Computed values

compound, space group, system, functional, remark, result
Pb3Ca2As3O12Br, "P63/m, No. 176", -, r²SCAN, -, "average ε_∞ 3.997; n_avg (long-wavelength limit, mean over directions) 1.999; double refraction (n_e − n_o) 0.030"
Cu4MnSc5(110) slab, "P4/mmm, No. 123", 6.7 Å slab, HSE, -, calculated band gap 0.0 eV
Sc8PdCu2, C2/m, "Ag substituting for Cu, 25% Ag", HSE, -, electronic DOS in a window of about ±0.4 eV centered on the Fermi energy 0.584 states/eV per atom
TiAl3-type Pd3Ta, -, "Pb atom occupying a Ta lattice site (Pb(Ta)), sublattice concentration 1/9", r2SCAN+rVV10, -, electronic DOS in a window of about ±0.4 eV centered on the Fermi energy 0.378 states/eV per atom
MoMg3N3, "Cmcm, No. 63", -, GGA-PBEsol, -, volume per atom 12 A^3/atom
AlAuS2(010) slab, "P2/c, No. 13", 7.1 Å slab, r²SCAN, -, electron affinity χ 3.6 eV
Cr2Se2ClI, "Pmm2, No. 25", -, rVV10, -, Voigt–Reuss–Hill shear modulus 21.71 GPa; Hill Young's modulus E_H 53.21 GPa; highest spin magnetic moment among all atomic sites 2.917 μB; isotropic Poisson ratio (VRH) 0.226
ScLaC(010) slab, "Pmmn, No. 59", 18.3 Å slab, r²SCAN, -, mean nearest-neighbour (NN) spacing 2.363 Å; slab thickness d between the centres of the outermost atoms 16.40 Å; shortest nearest-neighbor distance 2.183 Å
Zr6C3N, "C2, No. 5", -, GGA-PBEsol, -, longitudinal sound speed in the polycrystalline material 7.052 km/s; shear sound speed (polycrystalline) 4.184 km/s; Debye temperature from elastic wave velocities 558.5 K
BiCaO2Cl(010) slab, "P21/m, No. 11", 4.1 Å slab, HSE, -, calculated minimum direct band gap 4.280 eV
GaTi3, "Pm-3n, No. 223", "neutral vacant Ga site (Va(Ga)), supercell of 32 atoms, under gallium-rich conditions", PET-MAD-S 1.6 (machine-learned potential), -, E_form 3.6 eV
SnTaHf2S8, "P3m1, No. 156", "neutral Sn on the Hf site (Sn(Hf)) (site 1 of 2), supercell of 48 atoms", optB88-vdW, "doubtful: the average over energy may be far from the value at the Fermi level itself, and can even change the other way", electronic DOS in a window of about ±0.4 eV centered on the Fermi energy 0.183 states/eV per atom